Simulation summary

Calculations on N on O's site in BaSc2Si3O10 (space group P21/m) (site 4f at 0.46 0.14 0.17, in the growth that favours it most) with r2SCAN with HSE06 band edges (remark: further charges may be stable) yield a defect formation energy ΔHD,q (q = 0, EF = EV) of 2.27 eV and a defect formation energy ΔHD,q (q = -1, EF = EV) of 4.76 eV.